Simulation summary

Q: What does HISS give for an O vacancy near the interface of amorphous SiO2 on amorphous InGaZnO4 (3.2 Å into the amorphous SiO2 from interface 1, at a site bonded to 2 Si, Fermi level at the VBM of amorphous InGaZnO4, against O2 molecules) (remark: one site in one model; includes a wider rearrangement of the stack; not converged with the cell's size; not checked against measurements)?
A: The E_form(q = +2) is -1.49 eV.

Task: estimate the r2SCAN+rVV10 result for the reaction O-H* + hexyne → O-(hexyne·H)* (hexyne = 3-hexyne) on wurtzite CoO(0001) with 5.7 bridging OH per nm² (a model of cobalt's native oxide) (1.40 nm² cell).
Answer: Bader charge of the reacting H atom at the transition state 0.56 e and Bader charge of the reacting C atom at the transition state -0.24 e

Q: What does r2SCAN-D4//ωB97X-D3(BJ) give for the gas-phase dissociative ionization e⁻ + Ir(chd) → Ir⁺ + chd + 2 e⁻ (chd: 1,3-cyclohexadiene) (remark: not checked against measurements; includes a large, rough spin-orbit shift; a ground state's spin is unsure)?
A: The reaction threshold energy from thermochemistry at 0 K is 11.49 eV.

Q: What does r2SCAN meta-GGA give for an O atom (bonded to 2 In, 1 Ga and 1 Zn; 2.82 Å from the defect) at an O vacancy holding one H (charge +1; as H on metal; the missing O was bonded to 1 In, 1 Ga and 1 Zn; nearest metals Ga at 1.6 Å, In at 2.1 Å, Zn at 2.4 Å, Zn at 3.2 Å and Zn at 3.3 Å) in amorphous 1:1:2 indium-gallium-zinc oxide (remark: such values missed their lab check; a learned potential made the glass)?
A: The ¹⁷O quadrupolar coupling constant C_Q is -2.03 MHz and the EFG tensor asymmetry is 0.70.